1. Ca-Mg-Au-Al compound CaMg2Au4Al in R-3m, #166: r2SCAN meta-GGA elastic tensor component C11 145 GPa, elastic tensor component C12 60.7 GPa, elastic tensor component C13 54.8 GPa, elastic tensor component C33 60.0 GPa, elastic tensor component C44 25.8 GPa, elastic tensor component C14 -11.3 GPa
2. chromium titanium sulfide CrTi6S12 in C2/m, #12: r2SCAN meta-GGA elastic tensor component C11 78.5 GPa, elastic tensor component C12 18.7 GPa, elastic tensor component C13 31.0 GPa, elastic tensor component C22 155 GPa, elastic tensor component C23 33.4 GPa, elastic tensor component C33 118 GPa
3. CoAlO3 in R-3: r2SCAN+U elastic tensor component C15 29.5 GPa
4. palladium titanium sulfide PdTi6S12 in C2/m, #12: r2SCAN meta-GGA elastic tensor component C44 52.8 GPa, elastic tensor component C55 34.1 GPa, elastic tensor component C66 21.0 GPa, elastic tensor component C15 -6.5 GPa, elastic tensor component C25 -3.4 GPa, elastic tensor component C35 -33.0 GPa
5. Zr-Pd-Al compound Zr4PdAl in I422, #97: r2SCAN meta-GGA elastic tensor component C11 157 GPa, elastic tensor component C12 96.1 GPa, elastic tensor component C13 98.1 GPa, elastic tensor component C33 149 GPa, elastic tensor component C44 23.2 GPa, elastic tensor component C66 5.2 GPa
6. AuPS2 in Cm, #8: r2SCAN+rVV10 elastic tensor component C46 -13.7 GPa
7. Sc-Pd-Zn compound Sc5Pd6Zn in Immm, #71: r2SCAN meta-GGA elastic tensor component C44 45.0 GPa, elastic tensor component C55 25.8 GPa, elastic tensor component C66 30.6 GPa
8. VFe2Pd6 in Fmmm: r2SCAN meta-GGA elastic tensor component C11 213 GPa, elastic tensor component C12 161 GPa, elastic tensor component C13 129 GPa, elastic tensor component C22 234 GPa, elastic tensor component C23 159 GPa, elastic tensor component C33 211 GPa
9. C14H12CoN4 in C2/c, #15: r2SCAN+rVV10 elastic tensor component C11 171 GPa, elastic tensor component C12 11.3 GPa, elastic tensor component C13 11.5 GPa, elastic tensor component C22 6.1 GPa, elastic tensor component C23 5.8 GPa, elastic tensor component C33 26.7 GPa
10. La-Y-Ag compound LaY5Ag6 in Cmmm, #65: r2SCAN meta-GGA elastic tensor component C44 29.1 GPa, elastic tensor component C55 31.4 GPa, elastic tensor component C66 22.4 GPa
11. Mg-Zr-Al compound MgZr2Al2 in P4/mbm, #127: r2SCAN meta-GGA elastic tensor component C11 163 GPa, elastic tensor component C12 43.5 GPa, elastic tensor component C13 78.6 GPa, elastic tensor component C33 128 GPa, elastic tensor component C44 104 GPa, elastic tensor component C66 83.3 GPa
12. C6H6Cl2FeN2S2 in C2/c, #15: r2SCAN+rVV10 elastic tensor component C44 3.5 GPa, elastic tensor component C55 18.0 GPa, elastic tensor component C66 3.7 GPa, elastic tensor component C15 -11.7 GPa, elastic tensor component C25 2.1 GPa, elastic tensor component C35 -2.9 GPa
13. HfTi2NiPd3As4 in Pm, #6: r2SCAN meta-GGA elastic tensor component C46 -0.9 GPa
14. Tc2P3 in C2/m: r2SCAN meta-GGA elastic tensor component C44 133 GPa, elastic tensor component C55 132 GPa, elastic tensor component C66 181 GPa, elastic tensor component C15 32.4 GPa, elastic tensor component C25 -14.5 GPa, elastic tensor component C35 38.1 GPa
15. gallium sesquisulfide in Imm2, #44: r2SCAN meta-GGA elastic tensor component C11 117 GPa, elastic tensor component C12 3.5 GPa, elastic tensor component C13 20.7 GPa, elastic tensor component C22 79.9 GPa, elastic tensor component C23 22.5 GPa, elastic tensor component C33 49.6 GPa
16. SrY2Si3O10 in P-1: r2SCAN meta-GGA elastic tensor component C11 237 GPa, elastic tensor component C12 33.8 GPa, elastic tensor component C13 38.7 GPa, elastic tensor component C22 202 GPa, elastic tensor component C23 55.0 GPa, elastic tensor component C33 205 GPa
17. Fe(H2PO4)2·2H2O in P21/c, #14: r2SCAN+U+rVV10 elastic tensor component C11 72.5 GPa, elastic tensor component C12 39.8 GPa, elastic tensor component C13 30.8 GPa, elastic tensor component C22 103 GPa, elastic tensor component C23 48.9 GPa, elastic tensor component C33 85.2 GPa
18. Zr-Ta-Rh compound Zr5TaRh6 in C2/m, #12: r2SCAN meta-GGA elastic tensor component C11 258 GPa, elastic tensor component C12 150 GPa, elastic tensor component C13 134 GPa, elastic tensor component C22 255 GPa, elastic tensor component C23 174 GPa, elastic tensor component C33 220 GPa
19. yttrium gold silicide Y3Au4Si4 in Immm, #71: r2SCAN meta-GGA elastic tensor component C11 168 GPa, elastic tensor component C12 63.8 GPa, elastic tensor component C13 73.5 GPa, elastic tensor component C22 222 GPa, elastic tensor component C23 96.6 GPa, elastic tensor component C33 232 GPa
20. C12H8AgF6N6P in P-1, #2: r2SCAN+rVV10 elastic tensor component C11 26.9 GPa, elastic tensor component C12 19.7 GPa, elastic tensor component C13 12.6 GPa, elastic tensor component C22 27.4 GPa, elastic tensor component C23 10.1 GPa, elastic tensor component C33 23.9 GPa
21. titanium niobium carbide TiNb5C4 in C2/m, #12: r2SCAN meta-GGA elastic tensor component C46 -20.5 GPa
22. cesium copper niobium selenide Cs2CuNbSe4 in Fddd, #70: r2SCAN+rVV10 elastic tensor component C44 1.6 GPa, elastic tensor component C55 1.4 GPa, elastic tensor component C66 19.8 GPa
23. MnBO3 in C2/c, #15: r2SCAN+U elastic tensor component C44 84.9 GPa, elastic tensor component C55 52.9 GPa, elastic tensor component C66 64.6 GPa, elastic tensor component C15 15.1 GPa, elastic tensor component C25 28.6 GPa, elastic tensor component C35 28.1 GPa
24. vanadium tungsten oxide V5W3O20 in P-1, #2: r2SCAN+U elastic tensor component C44 58.2 GPa, elastic tensor component C55 36.8 GPa, elastic tensor component C66 57.0 GPa, elastic tensor component C14 -9.5 GPa, elastic tensor component C15 0.6 GPa, elastic tensor component C16 0.8 GPa